First-principles data

With r²SCAN, we obtain for the Heusler ScPt2Al (111) surface a γ_surf of 1.47 J/m².
With RPBE, we obtain for the rhombohedral Fe3CoSi4 (10-11) surface in R3 (slab: large) an E_ad of H using RPBE of -0.15 eV, an E_ad of N using RPBE of 0.04 eV and a ΔE_H* − ΔE_N* (RPBE) of -0.19 eV.
Calculations on rhombohedral Ag3InF6 in R3 with r²SCAN+rVV10 yield a calculated density of 6.43 g/cm^3, a decomposition energy (negative if stable) of 36 meV/atom and a crystal binding energy relative to isolated atoms of 3.57 eV/atom.
Calculations on cubic Pd6Pb2B in Fm-3m with r²SCAN yield a shear modulus of elasticity of 18 GPa and a Young's modulus E of 51 GPa.